Computed values

According to rVV10, AsAuTe in Pca2₁, no. 29 (remark: doubtful: the average over energy may be far from the value at the Fermi level itself, and can even change the other way) has a density of states within about 0.4 eV of the Fermi level of 0.152 states/eV per atom. At the HSE06 level, a neutral V_Cu center (next to 4 Ag and 8 Cu) in AgCu₆Pt in P4/mmm, no. 123 (periodic cell with 32 atoms) shows a density of states within about 0.4 eV of the Fermi level of 0.196 states/eV per atom.